| Formula | Space group | System | Method | Remark | Result |
|---|---|---|---|---|---|
| Mn6Ga2SnSi3 | Cmmm | - | GGA-PBEsol | - | mean distance from Sn to its 12 nearest neighbours 2.733 Å |
| Mn2FeNi | Pmm2 | at 2 GPa | GGA-PBEsol | - | calculated band gap 0.00 eV |
| In₂GaN₂As | P3m1 | sheared by +4.5% between the [1-100] and [11-20] axes | TASK | - | density of states within about 0.2 eV of the Fermi level 0.055 states/eV per atom |
| Hf₂SnSe₄Te₂ | P3m1 | - | HSE06+D3(BJ) | doubtful: it includes the strain energy of another functional's geometry | energy of formation -0.99 eV per atom |
| CdScSe₂ | P4/mmm | - | MS1 | - | energy of formation -1.03 eV per atom |
| AsTaO₄ | Cmc2₁ | - | HISS | - | calculated band gap 4.73 eV |
| TiTaMo₄ | Cmmm | - | r²SCAN | - | lattice constant a 4.468 Å; lattice constant b 9.629 Å; lattice constant c 4.464 Å; density 10.59 g/cm³; mean distance to the nearest neighbour 2.714 Å |
| B19 TiPt | Pmma | uniaxially strained by +4.5% along [001] | GGA-PBEsol | - | density of states within about 0.2 eV of the Fermi level 0.967 states/eV per atom; mean Fermi velocity 3.395 10⁵ m/s; energy relative to the unstrained cell 22.51 meV/atom; uniaxial stress, positive in tension 10.05 GPa |
| CoSnCl₅F | P1 | P = 0.5 GPa | HSE | - | lattice constant a 6.007 Å; lattice constant b 6.046 Å; lattice constant c 6.382 Å; density 3.574 g/cm³; mean distance to the nearest neighbour 2.295 Å; shortest distance from Co to its first shell of neighbours 2.095 Å |
| AgZn₂InSe₄ | I-42m | ε_biax = -4.5% in the (001) plane | PET-OMat-S+D3(BJ) (machine-learned potential) | without LO-TO splitting | top optical phonon 228 cm⁻¹ |
| Hf₂ZrSe₂Te₄ | P3m1 | uniaxially strained by +0.8% along [11-20] | HSE06+D3(BJ) | - | density of states within about 0.2 eV of the Fermi level 0.131 states/eV per atom; energy relative to the unstrained cell 0.451 meV/atom; uniaxial stress, positive in tension 0.746 GPa |
| ordered Rb₀.₅K₀.₅Se₃ | C2/m | - | GGA-PBEsol | - | calculated band gap 0.00 eV |